Mo(110)-(2×1)-O (θ = 1/2, 3-fold hollow sites), F atom (bonded to Hf; one of 2 alike) of intact adsorbed HfF4, coverage = 0.89/nm2; r²SCAN ΔSCF on r²SCAN+rVV10 geometries (remark: its lab check passed, but had no case like this); F 1s core-level binding energy relative to E_F (calibrated against one experimental peak): 684.91 eV
magnesium oxide in Fm-3m, Mg monovacancy complexed with a H interstitial (V(Mg)–H(i)), charge -1, C4v symmetry, local vibrational mode: the highest of 2, mainly a stretch of O-H; DFT-r2SCAN; single-mode anharmonic fundamental ν_01: 3285 cm-1; ν_anh(0→2): 6381 cm-1; anharmonic fundamental frequency with H replaced by D: 2428 cm-1; ν(H)/ν(D) (anharmonic): 1.353; percentage change in wavenumber from harmonic to anharmonic: -5.3 %
a Ge dangling bond (backed by three Ge) near the interface of SiO2 on Ge(001), 0.7 Å into the Ge from interface 1, total charge +1, reaction: Ge-H + H in a bond of the channel → bare Ge + H2; r²SCAN + transition-state theory with a kT/h prefactor (remark: one path at one site in one model; not checked against measurements); log₁₀ of the forward reaction rate (s⁻¹) including zero-point energy at 125 °C: 2.6; log₁₀ of the forward reaction rate (s⁻¹) including zero-point energy at 400 °C: 7.0; base-10 logarithm of the reverse rate constant (s⁻¹) including zero-point energy at 125 °C: 4.8; base-10 logarithm of the reverse rate constant (s⁻¹) including zero-point energy at 400 °C: 8.3
anatase (titanium dioxide), Ru interstitial (Ru(i)); DFT-HSE06 (remark: a lower state may be missing; the guest may have taken a host atom's site; this method missed its lab check on levels); ZPL of the conduction-band-to-defect transition (initial charge state +5): 2.01 eV; relaxation energy for electron capture in charge state +5: 0.81 eV; mean phonon energy ħω for electron capture at q = +5: 83 meV; HR factor S, lower limit (e⁻ capture, charge state +5): 9.7; classical electron capture barrier for charge state +5: 0.45 eV; luminescence band maximum for radiative capture of an electron by the defect with charge +5: 1.20 eV
gas-phase reaction GeCl2(OH)2 → GeCl(OH)2 + Cl; ωB97M-V//PBE0-D3(BJ); ΔH_diss(298 K) of the bond: 386.3 kJ/mol; Gibbs energy change on reaction at 298 K and 1 bar: 346 kJ/mol; Gibbs energy change on reaction at 500 K and 1 bar: 318 kJ/mol; Gibbs energy change on reaction at 700 K and 1 bar: 290 kJ/mol
intermediate of the gas-phase reaction Al(CH3CH(CH3)O)(CH3)2 + Si(OH)(OSiH3)3 → Al(CH3)2(OH) + Si(OSiH3)3(OCH(CH3)2), singlet, with both the old and the new bonds; second reactant: a molecular model of a lone silanol; surface modeled: silica; ωB97X-D3(BJ); entropy relative to the separated reactants at 298 K and 1 bar: -273.2 J/(mol K); Hirshfeld group charge Q of the atoms originating from the first reactant: 0.14 e
near-interfacial V_O in an amorphous Al2O3/In3GaZn2O8 bilayer, both layers amorphous, z = 2.6 Å into amorphous In3GaZn2O8, with z = 0 at interface 1; HISS (remark: one site in one model; the glass itself may hold the carrier; the defect moves or rebonds away from this site; a lower structure may be missing; the same calculation in HSE06 missed its lab check); +2/0 CTL referenced to the VBM of amorphous In3GaZn2O8: 2.68 eV
Mo2BC in Cmcm, r2SCAN structure, axes c < a < b; LAK (remark: the lattice has imaginary phonons at 295 K in one or more functionals); specific Sharvin conductance, (111) plane: 0.757 ×10¹⁵ S/m²
WC in P-6m2, Ru migration by the vacancy mechanism, on C's site, paired with a vacancy of C, rich limits set by the pure elements or spontaneous vacancies, ignoring other compounds; PBEsol on r²SCAN geometries (remark: the same calculation in r2SCAN missed its lab check; an upper bound; diffusion in real samples may be far faster); diffusion activation energy at the equilibrium vacancy concentration under W-rich conditions: 4.41 eV; diffusion activation energy at the equilibrium vacancy concentration under C-rich conditions: 4.90 eV
titanium nitride in Fm-3m, Si dopant on a Ti site (Si(Ti)); optB86b-vdW on r²SCAN geometries (remark: not checked against measurements); heat of solution of silicon (references: bulk Si and bulk Ti): 3.68 eV
one Cu atom on free-standing monolayer 1T-HfSe2 with two Se vacancies, one in each face and as close as they can be; r²SCAN+rVV10 (remark: not checked against measurements; the empty opening is metastable; leaving the opening costs more); barrier to cross the sheet from its landing position: 0.72 eV
bare Cu(111), C atom (bonded to H and 2 C, and to Cu of the surface; one of 2 alike) of intact adsorbed MgCp2, coverage 1.14 per nm²; r²SCAN on r²SCAN+rVV10 geometries (remark: partly dissociated, with a bond stretched by over 18%; at best metastable, as a reacted form is lower); atoms-in-molecules (AIM) charge on C in the ground state: -0.19 e; net Bader charge of the core-ionized carbon atom, core-hole charge included: -1.27 e; ΔN_Bader of the adsorbate (core-hole state minus ground state, overestimates charge transfer): 0.55